Calculated properties

compound, space group, theory, remark, magnetization M [μB/atom]
hexagonal MgCo6P4, #187, DFT-r2SCAN, the magnetic order is undecided, 0.18